hexagonal In2TeSe (space group P6_3mc) by MACE-MPA-0+D3(BJ) (machine-learned potential) -> cell volume per atom 32.7 Å³/atom
Ba2GaSn6 (space group Fm-3m) by GGA-PBEsol (remark: without LO-TO splitting) -> highest Γ-point phonon frequency 137 1/cm
trigonal Li2ReBr6 (space group P-31m), sheet, number of layers: 1 by GGA-PBEsol (remark: not the ground state) -> electron affinity (EA) 5.43 eV
monoclinic ZrSnSe4 (space group P2/m), sheet, number of layers: 1 by r2SCAN+D3(BJ) (remark: doubtful) -> E_vac − EF 6.15 eV
SrMn2F6 (space group C2/m) by GGA-PBEsol (remark: not the ground state) -> bulk modulus B0 51 GPa
tetragonal W2Rh3Zn(110) surface (space group P4/mmm), 3.9 Å thick by HSEsol (remark: doubtful: it includes the strain energy of another functional's geometry) -> surface energy γ 3.04 J/m^2
trigonal Sr2NiCu3Si2(11-20) surface (space group P3m1), 10.2 Å thick by SCAN+rVV10 -> E_vac − EF 3.44 eV
orthorhombic Ti3CN2(010) surface (space group Cmcm), 12.7 Å thick by r2SCAN+rVV10 -> computed VBM–CBM gap 0.00 eV
rhombohedral K2MgC2O6 (space group R-3m), neutral C monovacancy, 33-atom host supercell, chemical potentials taken from the elemental phases by GGA-PBEsol -> formation energy 10.11 eV
tetragonal Ni8Sb (space group I4/mmm) by MVS -> electronic DOS in a window of about ±0.4 eV centered on the Fermi energy 1.216 states/eV per atom, near-EF spin polarization -70.86 %, largest local spin magnetic moment μ_spin 0.607 Bohr magnetons
tetragonal Mg2SnSiP4 (space group I-4), Pb at the Sn position, 1 out of 8 by HSE06 -> cell parameter a 5.799 Å, unit-cell edge length c 10.89 Å, doped-site bond distance d_avg, averaged over the 4 nearest neighbours 2.586 Å, ΔV_atom/V_atom 0.325 %
MnRuCoGa (space group F-43m), neutral Ru-on-Co antisite, 32-atom cell, from the pure elements by GGA-PBEsol -> formation energy -0.17 eV